First-principles data

A defect pair of Hf incorporated on the Al sublattice and Si incorporated on the Al sublattice in alpha-Al2O3 [R-3c] (charge +1, spin 1/2, about C3 symmetry, nucleus: O with 4 Al at 1.86 to 1.98 Å, 4.95 Å from the atom with the most spin, mean of 3 alike) was studied in PBEsol on HSE06 geometries (remark: this charge is never the stable one), where its isotropic ¹⁷O HFCC equals -3.95 MHz, its A_dip(¹⁷O) (A∥ = A_iso + 2A_dip) equals -0.87 MHz, its e²qQ/h for ¹⁷O equals 2.75 MHz and its site spin magnetisation (Voronoi-cell integration) equals 0.005 electrons.
atomic fluorine adsorbed on the Si–Ti-terminated (210) surface of TiSi (axes b < c < a, 1.0 F atoms/nm², most stable site) was studied in RPBE on rescaled rev-vdW-DF2 geometries (remark: the same calculation in rev-vdW-DF2 missed its lab check on pure metals), where its binding energy of F with respect to gaseous HF less half a H2 molecule, negative if exothermic equals -1.29 eV.
H_i defect in amorphous In-Zn oxide, cation ratio In:Zn = 2:1 (average of all samples) was studied in HSE06 (relaxed in HSE06) + transition-state theory with r²SCAN prefactors (remark: a learned potential made the glass; the activation energy is too high, to judge by measurements), where its log10 D_eff [cm²/s] (T = 100 °C, EF = CBM, trapping at q = -1) equals -18.2, its log10 D_eff [cm²/s] (T = 200 °C, EF = CBM, trapping at q = -1) equals -14.7 and its log10 D_eff [cm²/s] (T = 300 °C, EF = CBM, trapping at q = -1) equals -12.3.
The reaction Si-H* + BCl3 → Si-Cl* + BHCl2 (ligand's swap with surface hydrogen) on H:Si(100)-2×1 with both atoms of every dimer singly terminated (slab area 1.18 nm² per cell) was studied in r²SCAN+rVV10, where its saddle-point distance R(Si···Cl) of the bond formed in the reaction equals 2.67 Å, its saddle-point distance R(B···H) of the bond formed in the reaction equals 1.28 Å, its saddle-point distance R(Si···H) of the bond broken in the reaction equals 1.73 Å and its saddle-point distance R(B···Cl) of the bond broken in the reaction equals 1.89 Å.
Interstitial P in GaN (charge-neutral paramagnetic centers with 1 unpaired electron, N_def = 1×10^20 cm^-3) was studied in HSE06 (partly with r²SCAN force constants) + T-matrix and Boltzmann transport (remark: the same calculation in r2SCAN missed its lab check; leaves out scattering by the defect's spin or reorientation; from a small supercell, whose images affect the defect strongly), where its mean phonon-defect scattering rate τ⁻¹ at a frequency of 1 THz equals 0.19 ns⁻¹, its mean phonon-defect scattering rate τ⁻¹ at a frequency of 1.5 THz equals 1.1 ns⁻¹, its mean phonon-defect scattering rate τ⁻¹ at a frequency of 2 THz equals 4.5 ns⁻¹, its mean phonon-defect scattering rate τ⁻¹ at a frequency of 3 THz equals 66 ns⁻¹, its mean phonon-defect scattering rate τ⁻¹ at a frequency of 4 THz equals 140 ns⁻¹ and its mean phonon-defect scattering rate τ⁻¹ at a frequency of 6 THz equals 91 ns⁻¹.
An O atom (bonded to 1 Ga and 3 Zn; 3.45 Å from the defect) at interstitial H (charge -1; as a hydroxyl; nearest metals Zn at 2.6 Å, Zn at 2.7 Å, Zn at 2.9 Å, Ga at 3.0 Å and In at 3.2 Å) in amorphous indium gallium zinc oxide with an atomic ratio of In:Ga:Zn = 1:3:6 was studied in r2SCAN (remark: such values missed their lab check; a learned potential made the glass; it may ionize in a larger cell; metals trap two of the electrons, and in HSE06 such forms are almost never as stable as charge +1), where its nuclear quadrupole coupling constant C_Q of ¹⁷O equals -1.88 MHz and its EFG asymmetry parameter η equals 0.57.
Within harmonic transition-state theory on RPBE//rev-vdW-DF2, the decomposition of Ni(CO)4* to Ni(CO)3* + CO* on the (111) face of NiSi terminated by both nickel and silicon and carrying 7.8 Ni adatoms per square nanometer (cell cross-section 1.16 nm^2) (remark: an adsorbed state may be short-lived; it may split as it lands; the saddle is mainly another motion than the bond's breaking; may be too fast, as any rise to the separated fragments isn't counted) is found to have a log₁₀ of the forward rate constant kf (s⁻¹) at 200 °C of 11.6, a log₁₀ of the forward rate constant kf (s⁻¹) at 300 °C of 11.7 and a log₁₀ of the forward rate constant kf (s⁻¹) at 400 °C of 11.8.
Within DD-r²SCAN, a defect pair of N incorporated on the O sublattice and Ta incorporated on the Hf sublattice in ordered Hf0.5Zr0.5O2 [Pc] (chemically ordered alloy, most stable configuration at every charge state) (remark: not checked against measurements) is found to have an E(0/1-) - E_VBM of 5.39 eV, a ∂(ε(0/-1) − E_VBM)/∂P of 20 meV/GPa and a pressure dependence of the (0/-1) level depth below EC, d(EC − ET)/dP of -7 meV/GPa.
A Mo atom (in a molecule with no bond to the surface; bonded to 6 C) of intact adsorbed Mo(CO)6 on amorphous HfO2 with 6.7 OH groups/nm² (adsorbed at an areal density of 0.84/nm²) was studied in HSE06 ΔSCF on r²SCAN+rVV10 geometries (remark: not checked against measurements; one small patch, and a learned potential made the glass; less sure for a transition metal in a compound), where its Mo 3d5/2 chemical shift relative to Mo bonded to 6 C in gas-phase hexacarbonylmolybdenum(0) equals -0.82 eV.
gaseous B(SiH3)2 (name: bis(silyl)boron) was studied in binary-encounter-Bethe (BEB) theory on G0W0 levels//ωB97X-D3(BJ) (remark: not checked against measurements), where its electron-impact total ionization cross section (TICS) at 50 eV equals 11.8 Å², its electron-impact total ionization cross section (TICS) at 70 eV equals 11.7 Å², its electron-impact total ionization cross section (TICS) at 100 eV equals 10.8 Å², its electron-impact total ionization cross section (TICS) at 200 eV equals 7.88 Å², its electron-impact total ionization cross section (TICS) at 500 eV equals 4.33 Å² and its electron-impact total ionization cross section (TICS) at 1000 eV equals 2.56 Å².
Within HISS, a defect pair of P incorporated on the Si sublattice and P incorporated on the Si sublattice in α-quartz SiO2 [P3_221] (spin-polarized, total moment 0 μB at charge state +2 and 1 μB at charge state +1) (remark: one charge is never the lowest (negative U); the pair isn't bound at some charges) is found to have a ΔQ (+2/+1) of 5.52 amu^½ Å and a maximum atomic displacement between charge states +2 and +1 of 0.62 Å.
Within harmonic transition-state theory on r²SCAN+rVV10//rev-vdW-DF2, the elementary step Ir(cyclo[C(CH2)CHCHCHCH])(COD)* → Ir(COD)* + cyclo[C(CH2)CHCHCHCH]* over Ir(100) (cod: 1,5-cyclooctadiene) (remark: the same calculation in rev-vdW-DF2 missed its lab check on barriers; an adsorbate's ring lies on the surface, and has nearly left its metal) is found to have a log₁₀ of the forward rate constant kf (s⁻¹) at 200 °C of 6.7, a log₁₀ of the forward rate constant kf (s⁻¹) at 300 °C of 8.0 and a log₁₀ of the forward rate constant kf (s⁻¹) at 400 °C of 8.9.
Within r²SCAN ΔSCF, an In atom (with a share of the trapped electrons; neighbours O at 2.17, 2.23, 2.23 and 2.28 Å; nearest metal In at 3.07 Å; 5.59 Å from the defect) at interstitial H (charge -1; as a hydroxyl; nearest metals In at 2.6 Å, In at 2.6 Å, Ga at 2.8 Å, Ga at 2.9 Å and In at 2.9 Å) in amorphous In-Ga-O with In:Ga = 2:1 (remark: not checked against measurements; a learned potential made the glass; it may ionize in a larger cell; metals trap two of the electrons, and in HSE06 such forms are almost never as stable as charge +1; includes a lasting rearrangement of the glass; without the cell's charged background, about 0.2 eV higher per unit of positive charge) is found to have an In 3d core-level shift (CLS) from the mean In binding energy in the pristine film of -0.58 eV.
Tc on Ge's site in rutile GeO2 [P42/mnm] (net spin 1 μB at charge +2 and 2 μB at charge +1) was studied in DD-r²SCAN + one-dimensional multiphonon theory with HSE06 coupling (remark: such values missed their lab check badly, and real capture can be far faster), where its direct NMP hole capture cross section, 300 K, charge state +1 equals 1.6e-18 cm².
A defect pair of O incorporated on the As sublattice and interstitial H in GaAs (spin-polarized, total moment 0 μB at charge state +2 and 1 μB at charge state +1) was studied in HSE06 (remark: one charge is never the lowest (negative U)), where its E(2+/1+) - E_VBM equals 0.57 eV and its E_CBM - E(2+/1+) equals 0.78 eV.
Within PBEsol on r²SCAN geometries, Mg interstitial in a-Si4O5N2 (ensemble mean over amorphous models, lowest-energy site in each) (remark: not checked against measurements; a learned potential made the glass) is found to have an E(2+/0) - E_VBM of 1.58 eV.